Calculated properties

Zn$_4$HfSn$_3$O$_{12}$ (P$\bar{1}$, #2) was studied in LAK (remark: doubtful), where its hole mass (harmonic mean over directions) equals 2.602 m_e.

TiSn$_4$S$_9$Se (Cm, #8) was studied in EV93, where its hole mass (harmonic mean over directions) equals 0.684 m_e.